Pb4CdSTe4 [R3m], (11-20) surface, 6.6 Å film by LDA (remark: doubtful: it includes the strain energy of another functional's geometry) -> surface energy σ 0.49 J m-2
orthorhombic WP, (100)-oriented surface, 8.6-Å-thick slab by PBEsol (remark: doubtful: it includes the strain energy of another functional's geometry) -> surface energy σ 2.53 J m-2
MoAlB MAB phase [Cmcm], (001)-oriented surface, 6.2-Å-thick slab by LDA (remark: doubtful: it includes the strain energy of another functional's geometry) -> surface energy σ 3.16 J m-2
rock-salt CsCl [Fm-3m], (001) surface, 3.5 Å film by WC (remark: doubtful: it includes the strain energy of another functional's geometry) -> surface energy σ 0.10 J m-2
α-WSi₂, (110)-oriented surface, 4.6-Å-thick slab by PET-OMat-S (machine-learned potential) -> surface energy σ 2.08 J m-2
Pt2Mo-type VNi2 [Immm], (001) surface, 15.0 Å film by PBEsol -> surface energy σ 3.04 J m-2
AlBN₂ [P3m1], (11-20)-oriented surface, 4.3-Å-thick slab by TPSS (remark: doubtful: it includes the strain energy of another functional's geometry) -> surface energy σ 1.48 J m-2
Ni₃Zn₂Sn₂ [C2/m], (001)-oriented surface, 14.1-Å-thick slab by LDA -> surface energy σ 1.77 J m-2